Computed values

Within DFT (r2SCAN), PbGeSO6 in P312 is found to have a hole conductivity effective mass (directional harmonic mean) of 0.598 m₀, a Hill-averaged shear modulus GH of 64.33 GPa, an E_VRH of 166.9 GPa, a single-crystal elastic constant C11 of 298.9 GPa and a single-crystal elastic constant C12 of 124.5 GPa.
Zr3Sn2S3Se7 in P3m1 was studied in rev-vdW-DF2, where its hole conductivity effective mass (directional harmonic mean) equals 0.652 m₀.
Within DFT (r2SCAN), Pb3Hg2ZnTe6 in Cm is found to have a hole conductivity effective mass (directional harmonic mean) of 0.689 m₀.
BaLuTe2Cl in P4/mmm was studied in TASK, where its hole conductivity effective mass (directional harmonic mean) equals 0.404 m₀.
N in Cmcm (at p = 1.5 GPa) was studied in vdW-DF3-opt1 (remark: doubtful), where its hole conductivity effective mass (directional harmonic mean) equals 4.009 m₀.
Within mTASK, MgIn2Se2S2 in C2 is found to have a hole conductivity effective mass (directional harmonic mean) of 0.701 m₀.
Within DFT (r2SCAN), Zn2SnGeN4 in Pmn21 ((010) in-plane biaxial strain of +1.5%) is found to have a hole conductivity effective mass (directional harmonic mean) of 0.356 m₀, a ΔE vs. the undeformed cell of 5.432 meV per atom and a ⟨σ∥⟩ (tension positive) of 4.801 GPa.
Within HLE17, Hf3S5Se in Cm is found to have a hole conductivity effective mass (directional harmonic mean) of 0.409 m₀.